Simulation summary

RbMo3Te3(0001) [P6_3/m, No. 176], 9.1 Å film by PBEsol → electron affinity (EA) 4.08 eV
ZnTe(110) [F-43m, No. 216], 6.4 Å film by PBEsol → electron affinity (EA) 3.77 eV; vs lab value: ZnTe (F-43m): electron affinity 3.5 eV (300 K)
alpha-Ga2O3 [R-3c], (0001) surface, 6.7 Å film by PBE+D4 → electron affinity (EA) 4.04 eV; vs lab value: Ga2O3 (β): electron affinity 4 eV (bulk)
Sr2GaSbO6(100) [I4/m, No. 87], 8.3 Å film by r2SCAN → electron affinity (EA) 4.49 eV
MgSiO3(001) [C2/m, No. 12], 22.1 Å film by revPBE → electron affinity (EA) 2.88 eV
ordered Sc0.25In0.25Al0.5N(11-20) [P3m1, No. 156], 5.0 Å film by r2SCAN+D3(BJ) → electron affinity (EA) 3.36 eV
Nb2S5(100) [C2, No. 5], 15.6 Å film by PBE → electron affinity (EA) 5.62 eV
3R-WS2 [R3m, No. 160], two-dimensional (2D) nanosheet, 3 layers by vdW-DF-cx (remark: doubtful) → electron affinity (EA) 4.08 eV
K3P(0001) [P6_3/mmc, No. 194], 15.2 Å film by r2SCAN → electron affinity (EA) 1.55 eV
ordered Mg0.5Cd0.5S0.5Se0.5(11-20) [P3m1, No. 156], 8.4 Å film by SCAN → electron affinity (EA) 3.82 eV
KO3Cl, (010) film, about 11 Å thick by LDA → electron affinity (EA) 2.12 eV
HfO2 [Pca21], (100) surface, 10.4 Å film by PBEsol → electron affinity (EA) 3.08 eV; vs lab value: HfO2 (phase not stated): electron affinity 2.7 eV
Ge3SSeTe(11-20) [P3m1, No. 156], 5.9 Å film by AM05 → electron affinity (EA) 4.11 eV
layered hexagonal AlN(10-10), 14.3 Å film by HSE06@PBE → electron affinity (EA) 2.55 eV; vs lab value: AlN (phase not stated): electron affinity 1.9 eV (clean surface, approximate)
tetragonal BaO2(001) [I4/mmm, No. 139], 6.9 Å film by LDA → electron affinity (EA) 2.37 eV
ordered Sn0.25Si0.75(11-20) [R3m, No. 160], 4.1 Å film, hydrogen-capped by PBE → electron affinity (EA) 3.06 eV